First-principles data

Compound; Symmetry; Case; Method; Remark; Result
Si-I; -; Ge–Pt complex (Ge_Si–Pt_Si), net spin 1 μB at charge +1 and 0 μB at charge 0; DD-r²SCAN; "the spin is unsure; the pair isn't bound at some charges; the carrier changes its orbital on the way; from an extrapolated curve; such barriers missed their lab check, and real ones can be far lower"; classical capture barrier from the configuration-coordinate curves (hole capture at charge 0) 0.14 eV
a-InGaO (In:Ga = 2:1); -; "O atom (bonded to 3 In and 1 Ga; 2.94 Å from the defect) at an O vacancy holding one H (charge +1; as H on metal; the missing O was bonded to 4 In; nearest metals In at 2.1 Å, In at 2.1 Å, In at 2.4 Å, In at 2.5 Å and Ga at 3.4 Å)"; r2SCAN; "not checked against measurements; a learned potential made the glass; without the cell's charged background, about 0.2 eV higher per unit of positive charge; with the core hole its sign may differ"; "initial-state O 1s binding-energy shift (relative to its element's mean in the defect-free film) 0.49 eV; initial-state O 1s binding-energy shift (relative to the same atom without the defect) 0.22 eV"
hexagonal GaN; -; Rh at an interstitial site, charge +1, spin 1, about C3v symmetry, nucleus: Ga with 4 N at 1.92 to 1.94 Å, 4.12 Å from the atom with the most spin, mean of 3 alike; r²SCAN on HSE06 geometries; "the isotropic part lacks core polarization; in a test radical the isotropic part was over 25% off the all-electron value"; "isotropic ⁶⁹Ga hyperfine coupling a 93.7 MHz; axial ⁶⁹Ga hyperfine coupling b (A∥ = a + 2b) 5.51 MHz"
amorphous In-Ga-Zn oxide (In:Ga:Zn = 3:2:1); -; "Ga atom (bonded to 5 O; to 4 O without the defect; 3.93 Å from the defect) at an O vacancy (charge 0; the missing O was bonded to 3 In and 1 Ga; nearest metals In at 1.9 Å, In at 2.1 Å, In at 2.4 Å, Ga at 2.4 Å and Ga at 3.7 Å)"; r2SCAN; "such values missed their lab check; a learned potential made the glass; it may ionize in a larger cell"; "quadrupole coupling C_Q of ⁷¹Ga -8.0 MHz; field-gradient asymmetry η 0.35"
Si on C's site near the interface of SiO2 on 4H-SiC(1-100); -; 1.9 Å into the 4H-SiC from interface 1, at a site bonded to 4 Si, Fermi level at the VBM of 4H-SiC, against Si and graphite; HSE06; "one site in one model; not checked against measurements"; "formation energy (charge +2) 4.21 eV; formation energy (charge +1) 3.76 eV; formation energy (charge 0) 4.01 eV"
Si4O5N2 on Si(001); -; "O atom (bonded to 2 Si at 1.62 to 1.67 Å with an angle of 129°; 1.9 Å from the defect's centre; 5.2 Å into the amorphous Si4O5N2 from the other interface) at a Si dangling bond (backed by two N and one O) with added F (charge 0; 4.1 Å into the amorphous Si4O5N2 from the interface) in a stack"; HSE06 ΔSCF; "atoms' shifts narrowly missed their lab check; one small model of the interface"; core-level O 1s binding-energy shift (relative to the mean line inside the amorphous Si4O5N2 without the defect) 0.56 eV
amorphous Ga2O3; -; "O atom (neighbours Ga at 1.83 Å (which has 4 O), Ga at 1.87 Å (4 O), Ga at 1.91 Å (5 O); 3.2 Å from the defect) at an O vacancy (charge +2; the missing O was bonded to 3 Ga; nearest metals Ga at 1.8 Å, Ga at 2.1 Å, Ga at 2.4 Å, Ga at 2.8 Å and Ga at 3.3 Å)"; HSE06 on r²SCAN geometries; "such values missed their lab check; a learned potential made the glass; the structure isn't a minimum in HSE06; includes a lasting rearrangement of the glass; the sign means little, as η is near 1"; "quadrupole coupling C_Q of ¹⁷O 4.10 MHz; field-gradient asymmetry η 0.90"
CHCCHCHC(a) → CCHCHC(a) + CH(a) at the Al-terminated Ni2Al3(10-11) surface; -; -; harmonic transition-state theory on r²SCAN+rVV10//rev-vdW-DF2; the same calculation in rev-vdW-DF2 missed its lab check on barriers; "log10 of the forward rate constant in s⁻¹ (200 °C) 0.2; log10 of the forward rate constant in s⁻¹ (300 °C) 2.5; log10 of the forward rate constant in s⁻¹ (400 °C) 4.1; log10 of the backward rate constant in s⁻¹ (300 °C, per site at unit coverages) -6.1"
pristine Cu(100) slab; -; band of the symmetric N-C stretch of CH3 bonded to N (one mode per cell) at the reacting site after the step SiMe3(NMe2) → SiMe3* + NMe2*, 1.0 nm² cell; rev-vdW-DF2; "such values missed their lab check in r2SCAN+rVV10; the product may have lower forms"; harmonic wavenumber 899 cm-1
interstitial Fe impurity in hydrogenated silicon nitride dielectric (amorphous SiN:H, [H] = 20 at.%); -; charge -1, Fermi level at mid-gap, mean over cells' lowest sites; PBEsol on r²SCAN geometries; "not checked against measurements; the glass is a bond-switching model; the glass settled further in some cells; this method may prefer other sites"; "solution energy (against bulk Fe) 1.88 eV; solution energy (against a free Fe atom) -3.78 eV"
ferroelectric orthorhombic HfO2; -; La-for-Hf substitution, net spin 2 μB at charge +1 and 1 μB at charge 0, in a metastable form at charge 0; HISS; "the same atoms are lower as another defect; the host itself traps this carrier about as well; this method missed its lab check"; "transition level above valence band (+1/0) 1.07 eV; transition level below conduction band (+1/0) 5.89 eV"
ZrSi2; Cmcm, no. 63; S_i migration, at rest S takes a site of Si and pushes that atom out, in the fastest direction, along [100]; r²SCAN + harmonic transition-state theory; "not checked against measurements; one saddle of the network is mostly a move of host atoms, with an assumed prefactor; most of the impurity would be trapped at vacancies, so a measured diffusivity would be lower"; "log10 of the diffusivity in m²/s (100 °C) -21.5; log10 of the diffusivity in m²/s (400 °C) -15.0; log10 of the diffusivity in m²/s (800 °C) -12.0; activation energy of diffusion (Arrhenius slope at 400 °C) 1.07 eV; log10 of the diffusion prefactor D0 in m²/s (400 °C) -7.0"
gaseous Re(C2H5)Cl4; -; -; ωB97X-V; -; dipole moment 3.40 D
a-InZnO (In:Zn = 1:5); -; "O atom (bonded to 4 Zn; 2.50 Å from the defect) at interstitial H (charge +1; as a hydroxyl; nearest metals Zn at 2.2 Å, Zn at 2.4 Å, Zn at 2.4 Å, Zn at 2.7 Å and In at 2.7 Å)"; r2SCAN; "such values missed their lab check; a learned potential made the glass; includes a lasting rearrangement of the glass"; "quadrupole coupling C_Q of ¹⁷O 2.59 MHz; field-gradient asymmetry η 0.73"
(0001)-oriented wurtzite-type Zn0.67Mg0.33O between B-terminated TiB2(0001) electrodes at zero bias; -; 8 cation planes thick, ordered alloy with zigzag chains of the rarer cation, AlB2-type TiB2 strained to fit the film, abrupt single-domain model, at the interface that the polarization points away from; r²SCAN+rVV10; "not checked against measurements; the electrode is strained by up to 7.3%; an electrode reconstructed"; "distance from the film's outermost cations to the electrode's first plane 2.52 Å; buckling of the electrode's first plane 0.93 Å; Bader charge of the nearer half of the electrode 4.86 e/nm²; mean Bader charge of the film's outermost O -1.49 e; greatest height of the film's O beyond its outermost cations 0.77 Å"
water-phase oxidation of Si-H in the SiGe model cluster SiH2(GeH3)-H by H2O2 with HF; -; 3 further explicit waters, etchant at 1 mol/L, its parts already together, multistep oxidation; r²SCAN-D4/SMD//B3LYP-D4; this method missed its lab check; "Gibbs energy of the reactant complex relative to the separated reactants (25 °C) 26.9 kJ/mol; Gibbs energy of the first transition state relative to the separated reactants (Si-O forms and 4 H transfers, 25 °C) 100.1 kJ/mol; Gibbs energy of the intermediate relative to the separated reactants (adduct, 25 °C) 91.4 kJ/mol; Gibbs energy of the second transition state relative to the separated reactants (H-O forms, Si-H breaks and O-O breaks, 25 °C) 96.5 kJ/mol; Gibbs energy of the product complex relative to the separated reactants (25 °C) -396.0 kJ/mol"
interstitial hydrogen in amorphous tin zinc oxide (Sn:Zn = 1:2); -; 154-atom sample no. 6, Fermi level at the conduction band minimum, against ½H2; r2SCAN; "a learned potential made the glass; not checked against measurements"; "formation energy at the most stable site (charge +1) -1.16 eV; formation energy at the most stable site (charge -1, counting only the hydride at -1) 0.69 eV; formation energy at the most stable site (charge -1, as a hydroxyl beside two trapped electrons) 0.12 eV"
near-interface oxygen interstitial in a-HfO2/ML-MoS2; -; 3.7 Å into the amorphous HfO2 from interface 2, bonded to 1 Hf + 1 O at charge +1, bonded to 3 Hf at charge -2; HISS; "one site in one model; shallow levels aren't counted; the defect moves or rebonds away from this site; its depth differs with its charge"; "stable charge with the Fermi level at the VBM of monolayer MoS2 0.00 e; stable charge with the Fermi level at the CBM of monolayer MoS2 -2 e"
extra Bi atom in porous OSG (SiCOH) with CH3:Si = 2:3; -; charge 0, mean over cells' lowest sites; r2SCAN; "not checked against measurements; the glass is a bond-switching model"; "solution energy (against bulk Bi) 2.17 eV; solution energy (against a free Bi atom) -0.11 eV"
Ru; P63/mmc, no. 194; pair of an off-centre F in a vacant Ru site and a substitutional S on the Ru site, 96-site supercell; r2SCAN; "this method missed its lab check on indium's pairs in Cu and Ag; may include binding to the vacancy beside F; the two sharing one site, which wasn't tried, may be lower; the interaction reaches far, so further shells and periodic images may matter"; binding energy (of the most stable configuration found, positive if they attract) 1.414 eV
bare Si0.5Ge0.5(100), with buckled dimers (p(2×2)); -; "F atom (in F3S; bonded to S; F-S 1.75 Å; one of 2 alike) of reacted SF6 (split into F3S (on Ge), F (on Ge) and 2 × F (on Si)), coverage 0.82 per nm²"; HSE06 ΔSCF on r²SCAN+rVV10 geometries; "not checked against measurements; one random arrangement of the alloy; other products may be lower"; core-level F 1s binding-energy shift (relative to F bonded to S in gaseous SF6) -6.00 eV
rutile SnO2; P42/mnm, no. 136; N–H complex (N_O–H_i), charge 0, Cs symmetry, local vibrational mode: the highest of 4, mainly a stretch of N-H; r2SCAN; -; "isotope shift of the harmonic wavenumber (D in place of the defect's H) -912.5 cm-1; harmonic H/D wavenumber ratio (D in place of the defect's H) 1.371; isotope shift of the harmonic wavenumber (¹⁵N in place of ¹⁴N at the defect's N) -7.0 cm-1"
a-SiCN:H (21 at.% H, Si46N32C26H28); -; one Xe atom, at one cell's bottleneck, in a ring of 10 Si, 6 C and 4 N atoms, centred 1.83 Å from the nearest atom of the undisturbed glass, closest contact Xe to H 2.49 Å; r²SCAN+rVV10; "not checked against measurements; the glass is a bond-switching model"; "barrier to permeation (highest point of the easiest path through the glass, relative to the free gas) 1.62 eV; zero-point correction to the barrier to permeation 0.01 eV"
Pca2_1 Hf0.5Zr0.5O2 (011) slab in vacuum (6 cation layers); -; polar axis c, Hf and Zr in alternate planes, with 1 × (OH⁻ added on the positive face and H⁺ added on the negative face) per 37 Å² cell; PBEsol on r²SCAN+rVV10 geometries; "not checked against measurements; the bare film is only metastable"; energy change from the bare film (per pair of charges put on the faces, taking up H2O, negative if favorable) -2.994 eV
amorphous Ga-Zn oxide (Ga:Zn = 1:1); -; "O atom (bonded to 3 Ga; to 3 Ga and 1 Zn without the defect; 2.89 Å from the defect) at an O vacancy (charge 0; the missing O was bonded to 2 Ga and 1 Zn; nearest metals Zn at 1.5 Å, Ga at 1.6 Å, Ga at 2.5 Å, Zn at 3.0 Å and Ga at 3.3 Å)"; r2SCAN; "such values missed their lab check; a learned potential made the glass; the sign means little, as η is near 1"; "quadrupole coupling C_Q of ¹⁷O 4.17 MHz; field-gradient asymmetry η 0.91"
vacant Si site near the SiO2/Si(001) interface (structural model 3); -; 4.9 Å into the Si from interface 1, at a site bonded to 4 Si; TASK; "one site in one model; a metastable level in HSE06; a nearby site is lower; a lower state of another sort isn't counted; a broken-symmetry spin state; the same calculation in HSE06 missed its lab check"; transition level above valence band of Si (0/-2) 0.51 eV
polar orthorhombic (Pca21) ZrO2 with Y on 3.12% of the cation sites and Cl on 1.56% of the anion sites; -; stress-free, one quasi-random Zr31YO63Cl cell, single domain, axis 1 the long one and 3 along the polarization as counted from fluorite; LDA; not checked against measurements; "elastic constant C44 85 GPa; elastic constant C55 91 GPa; elastic constant C66 125 GPa"
interstitial La in amorphous Al3O3N; -; mean over cells' lowest sites; r²SCAN+rVV10 on r²SCAN geometries; "not checked against measurements; a learned potential made the glass"; transition level above valence band (+3/+1) 2.53 eV
the reaction Pt(CH3)2(cod)(g) + 10 (CH3)2NNH2(g) → Pt(s) + 10 CH3NCH2(g) + 10 HCN(g) + 19 H2(g); -; cod: 1,5-cyclooctadiene; RPBE//rev-vdW-DF2; this method missed its lab check, putting depositions too far uphill; "electronic reaction energy 14.82 eV; reaction free energy with each gas at 1 bar (200 °C) -9.81 eV; reaction free energy with each gas at 1 bar (300 °C) -13.84 eV; reaction free energy with each gas at 1 bar (400 °C) -17.93 eV"
Ta4N3; I4/mmm, no. 139; Mg at an interstitial site, vacancy-ordered rock-salt structure; PBEsol on r²SCAN geometries; not checked against measurements; solution energy (against bulk Mg) 7.83 eV
additional C atom in a-W36Si14N50; -; in one cell, at the most stable site, with nearby atoms Si 1.82, W 2.19, W 2.20, W 2.31, W 2.45, W 2.71 Å away; r2SCAN; a learned potential made the glass; "Bader charge of C -1.99 e; rough partial volume of C 4.6 Å³; largest displacement of a host atom (one of N) 1.47 Å"
an N vacancy near the interface of Si3N4 on GaN(1-100); -; 5.2 Å into the amorphous Si3N4 from interface 2, at a site bonded to 3 Si, Fermi level at the VBM of GaN, against N2 molecules; r2SCAN; "one site in one model; not checked against measurements"; "formation energy (charge +1) -0.37 eV; formation energy (charge 0) 3.09 eV; formation energy (charge -1) 6.47 eV"